Calculated properties

According to r2SCAN+rVV10, the etch step (*Si)2(*SiBr)SiBr + MeOH(g) → (*Si)2(*SiBr)Si(OCH3) + HBr(g) (MeOH replacing Br) on (2×1) Si(100) with one bromine atom chemisorbed on each atom of the surface dimers (simulation cell of 1.18 nm²) has a ΔZPE‡ (relative to the adsorbed state) of 0.04 eV, a zero-point energy correction to the TS energy with respect to the isolated reactants of 0.05 eV, a change in zero-point energy upon adsorption, before reaction of 0.01 eV and a ΔZPE of reaction (isolated reactants to isolated products) of -0.10 eV.
According to transition-state theory on rev-vdW-DF2//r2SCAN+rVV10, the reaction O-Mn(C5H5)* + H2S → O-Mn(SH)* + CpH (co-reactant's ligand exchange; following O-H* + MnCp2 → O-Mn(C5H5)* + CpH; the grafted Mn is bonded to one O and one OH of the surface) on hydroxylated α-cristobalite SiO2(101) with 4.9 single silanols per nm² (A = 1.63 nm² per surface cell) (remark: r2SCAN+rVV10 missed its lab check on barriers; the reference surface isn't in its lowest form; the reference surface relaxed to a lower form) has a log10 k (s⁻¹) for barrier crossing from the adsorbed state, 300 °C of 9.8 and a log10 k (s⁻¹) for barrier crossing from the adsorbed state, 400 °C of 10.2.
At the HSE06 ΔSCF on r2SCAN+rVV10 geometries level, an Al atom (in C2H6Al; bonded to 2 C, and to 2 O of the surface) of the adsorbed product of the step O-H* + AlMe3 → O-AlMe2* + CH4 on dimerized Ge(100) (2×1) fully covered by OH/H pairs, one per dimer, with the OH groups in line along one side of the row (at a coverage of 0.78/nm²) (remark: its lab check passed, but had no case like this; its calibration, in a metal, may not carry over; the product may have lower forms) shows a binding energy Eb of the aluminum 2p3/2 level with respect to the vacuum level of the surface without adsorbates (calibrated to one measured line) of 77.26 eV.
According to binary-encounter-Bethe (BEB) theory on Hartree-Fock orbitals with an ωB97M-V threshold, gaseous IrO4 (name: iridium tetroxide) (remark: not checked against measurements; its ionization threshold is unsure) has a total electron-impact ionization cross section at 15 eV of 0.229 Å².
According to DFT (r2SCAN), the C-Ti pair (C_Si–Ti_Si) in beta-silicon nitride in P63/m (net magnetization 0 μB (q = -2), 1 μB (q = -3), metastable geometry for q = -3) (remark: the spin is unsure; such values missed their lab check) has a FWHM at 0 K of the luminescence from hole capture by a centre of charge -3 of 0.52 eV.
According to r2SCAN+rVV10//rev-vdW-DF2, OH adsorbed on Ir(211) with an F precoverage of 14.6 nm⁻² (in-plane cell area 1.09 nm²) (remark: the same calculation in rev-vdW-DF2 missed its lab check on clean surfaces; the layer rearranges into a higher form than its reference, and a lower one may exist; the layer has a lower arrangement that the search missed) has a ΔEf [H2O(g)/H2(g) reference] of 0.07 eV and an E_ads − E_ads(clean surface), positive if weaker of 0.89 eV.
At the transition-state theory on rev-vdW-DF2//r2SCAN+rVV10 level, the reaction O-H* + ZnEt2 → O-ZnEt* + C2H6 (first ligand exchange) on Si0.5Ge0.5(100) surface with every dimer capped by OH at Si and H at Ge, on alternating sides of the row (A = 1.22 nm² per surface cell) (remark: r2SCAN+rVV10 missed its lab check on barriers; one random arrangement of the alloy) shows a log10 k (s⁻¹) for barrier crossing from the adsorbed state, 300 °C of 6.8 and a log10 k (s⁻¹) for barrier crossing from the adsorbed state, 400 °C of 7.7.
At the HISS level, a Co-on-Zn substitution (Co_Zn) in zinc telluride (total magnetic moment 3 μB for q = 0 and 2 μB for q = -1) (remark: such values missed their lab check) shows a vertical emission energy for radiative electron capture at charge state 0 of 0.74 eV, an E_opt (vertical), electron photoionization to the conduction band from charge -1 of 1.06 eV, a vertical transition energy for radiative hole capture, initial charge state -1 of 1.56 eV and an E_opt (vertical), hole photoionization to the valence band from charge 0 of 1.88 eV.
At the harmonic transition-state theory on rev-vdW-DF2 level, the breakup of surface-bound Ru(CH2CHCHCH2)(CO)3 into adsorbed Ru(CO)3 and CH2CHCHCH2 fragments on the (0001) face of ruthenium already carrying 7.5 CO per square nanometer (in-plane cell area 1.59 nm²) (remark: this method missed its lab check on clean surfaces' barriers; the saddle has no imaginary mode on a rigid slab; may be too fast, as any rise to the separated fragments isn't counted) shows a base-10 logarithm of the forward reaction rate constant in s⁻¹ at 200 °C of -0.6, a base-10 logarithm of the forward reaction rate constant in s⁻¹ at 300 °C of 1.9, a base-10 logarithm of the forward reaction rate constant in s⁻¹ at 400 °C of 3.7 and a log₁₀ of the reaction probability per gas-surface collision at 300 °C, without blocking by the layer of 0.0.
According to r2SCAN with HSE06 band edges, a Ta interstitial defect (Ta_i) in cubic ordered Mg0.125Zn0.875Se in F-43m (chemically ordered alloy) (remark: a lower state may be missing; a further charge may be stable) has a minimum stable charge q_min of 0.00 e.
According to LAK on r2SCAN geometries, an In atom (bonded to 5 O; 2.76 Å from the defect) at interstitial H (charge +1; as a hydroxyl; nearest metals Zn at 2.5 Å, In at 2.7 Å, Zn at 2.7 Å, In at 2.8 Å and In at 3.5 Å) in non-crystalline In–Ga–Zn oxide with [In]:[Ga]:[Zn] = 2:1:2 (remark: such values missed their lab check, which had only other elements; a learned potential made the glass; includes a lasting rearrangement of the glass) has a C_Q (e²qQ/h) of ¹¹⁵In of -70 MHz.
At the r2SCAN+rVV10//rev-vdW-DF2 level, Si3H8* on Co/Si-terminated CoSi(100) bearing 3.2 pre-adsorbed N,N′-dimethylacetamidinate (Me-amd) ligands per nm² (1.56 nm² cell, Me-amd: N,N'-dimethylacetamidinate) (remark: the same calculation in rev-vdW-DF2 missed its lab check on clean surfaces; it may split as it lands; the layer has a lower arrangement that the search missed; the slab's lower magnetic state isn't used) shows a surface binding energy of the adsorbate, Eb (negative if bound) of -1.06 eV.